compound & space group & case & functional & remark & substitutional energy [eV] \\
\hline
C$_{4}$MoTiZr$_{2}$ & P$\bar{1}$ & substitutional Si impurity at the C site (next to 2 Mo, 1 Ti and 3 Zr), 1-in-16 replacement & MACE-MPA-0 (machine-learned potential) & - & 1.7 \\
Hf4ZrCN4 & I4mm & S substituting for N (site 1 of 4), 1 in 20 & r2SCAN+D3(BJ)-ATM & doubtful: it includes the strain energy of another functional's geometry & 2.5 \\
InPt$_{4}$ & C2/c & substitutional Cd impurity at the In site, 1-in-6 replacement & DFT-PBEsol & doubtful: it relaxed to a cell whose proportions differ from the given one's by over 8% & 0.6 \\
AgCoRu$_{6}$ & P4/mmm & substitutional Zn impurity at the Ag site, 1-in-4 replacement & r2SCAN+SOC & - & -1.4 \\